[WC] BaCuO6I in P-31c (remark: doubtful: it includes the strain energy of another functional's geometry): energy difference ΔE with respect to the P312 ordered configuration = -0.698 meV per atom